Al_Si substitutional defect at the coherent heterointerface of C54 TiSi2(001) and α-quartz SiO2(0001) (O-terminated), 1 solute per 0.59 nm², 1:1 surface-cell coincidence, twist 0.1°, SiO2 strain -2.9% and -3.4%, axes set so that a < b < c / r2SCAN meta-GGA (remark: not checked against measurements; an idealized interface, with no sites tried inside the SiO2; the host has moments that may be an artifact; the conductor would break within itself first; the fracture surfaces are metastable; the bare oxygen-rich face may have a lower form) / bulk-to-free-surface segregation energy of a substitutional solute, bulk TiSi2 to TiSi2 fracture surface (negative ⇒ segregation favoured) -0.47 eV
Mn_Si at the coincidence-site interface between C54 TiSi2(001) and wz-AlN(000-1) terminated by N, 1 solute per 0.79 nm², 4:9 surface-cell coincidence, twist 0.1°, AlN strain 2.5% and 1.9%, axes set so that a < b < c / r2SCAN meta-GGA (remark: not checked against measurements; an idealized interface, with no sites tried inside the AlN; the conductor would break within itself first; the fracture surfaces are metastable) / bulk-to-free-surface segregation energy of a substitutional solute, bulk TiSi2 to TiSi2 fracture surface (negative ⇒ segregation favoured) -1.53 eV